ordered Cs0.5K0.5CaSb (No. 99) by PET-OMAD-S+D3(BJ) (machine-learned potential) → min. optical phonon freq. at Γ (imag. as negative) 52.37 cm⁻¹
NaTlS2 (No. 166) by GGA-PBEsol → min. optical phonon freq. at Γ (imag. as negative) 106.6 cm⁻¹, lattice thermal conductivity at 300 K, averaged over x, y and z 1.395 W/(m K), κ_lat ⊥ c at 300 K 1.621 W/(m K), lattice thermal conductivity κL along c at 300 K 0.943 W/(m K), isotropic average of the lattice thermal conductivity tensor at 300 K in the absence of isotopic disorder 1.396 W/(m K)
ordered Rb0.5Li0.5GaS2 (No. 82), under biaxial strain of +3% in the (100) plane, other dimensions fixed by r²SCAN → min. optical phonon freq. at Γ (imag. as negative) -71.69 cm⁻¹
Pb3Sn3SeS5 (Cm), -0.75% biaxial strain in the (100) plane by MACE-MPA-0 (machine-learned potential) → min. optical phonon freq. at Γ (imag. as negative) 37.41 cm⁻¹
Mg2Sc2MoWO8 (C2/m), at 15 GPa by HISS (remark: not the ground state) → min. optical phonon freq. at Γ (imag. as negative) -219.9 cm⁻¹
Mg2LaHgP3 (No. 194), uniaxial strain ∥ [11-20]: +1.2% by CHGNet 0.3.0 (machine-learned potential) → min. optical phonon freq. at Γ (imag. as negative) 18.25 cm⁻¹
SnSe2 (C2221) by GGA-PBEsol → min. optical phonon freq. at Γ (imag. as negative) -27.91 cm⁻¹
Ag8SF6 (No. 148) by GGA-PBEsol → min. optical phonon freq. at Γ (imag. as negative) 29.46 cm⁻¹
ordered Rb0.5K0.5BrF (No. 63), (100) in-plane biaxial strain of +1.5% by GGA-PBEsol → min. optical phonon freq. at Γ (imag. as negative) 38.16 cm⁻¹, direction-averaged optical dielectric constant 2.815, long-wavelength refractive index n∞ averaged over polarisation directions 1.678
Mg3Pd4In2 (No. 164) by PET-MAD-S 1.6 (machine-learned potential) → min. optical phonon freq. at Γ (imag. as negative) 51.98 cm⁻¹
A-type gadolinia, under +1.12% shear between [1-100] and [0001] by GGA-PBEsol → min. optical phonon freq. at Γ (imag. as negative) 103.0 cm⁻¹
AuPS2 (Cm), +0.8% uniaxial strain along [001] by r2SCAN+D3(BJ) → min. optical phonon freq. at Γ (imag. as negative) 93.07 cm⁻¹
ordered ZnS0.25Se0.5Te0.25 (No. 121), uniaxial strain ∥ [001]: -1% by r²SCAN → min. optical phonon freq. at Γ (imag. as negative) 70.56 cm⁻¹, direction-averaged optical dielectric constant 6.587, long-wavelength refractive index n∞ averaged over polarisation directions 2.566
CsLiSeO4 (No. 216) by r2SCAN+D4 → min. optical phonon freq. at Γ (imag. as negative) -72.83 cm⁻¹, direction-averaged optical dielectric constant 2.332, long-wavelength refractive index n∞ averaged over polarisation directions 1.527, Δn (ne − no) 0.000
SrNiCu2 (No. 160) by N12 → min. optical phonon freq. at Γ (imag. as negative) 73.21 cm⁻¹
NiAu2CuSn2 (No. 71), uniaxial strain ∥ [001]: +2.25% by GGA-PBEsol → min. optical phonon freq. at Γ (imag. as negative) 51.84 cm⁻¹